When NaCaYTe3 [P3m1] is calculated with r2SCAN (remark: the crystal is unstable), the energy of decomposition releasing solid tellurium is 2.80 eV per Te atom.
When Na2MgSc2Te5 [C2/m] is calculated with r2SCAN+rVV10 (remark: the crystal is unstable), the energy of decomposition releasing solid tellurium is 1.89 eV per Te atom.